Computed values

With r2SCAN, quasi-harmonic to first order, we obtain for CaGe$_2$O$_5$ [#15] an average linear CTE at 300 K (r2SCAN) of 8.4 ×10⁻⁶ K⁻¹, a linear thermal expansivity α averaged from 300 K to 1000 K using the r2SCAN meta-GGA of 9.9 ×10⁻⁶ K⁻¹, a thermodynamic Gruneisen parameter γ$_{th}$ at T = 300 K from the r2SCAN meta-GGA of 0.98 and a constant-volume thermal pressure coefficient at 300 K from the r2SCAN functional of 2.67 MPa/K.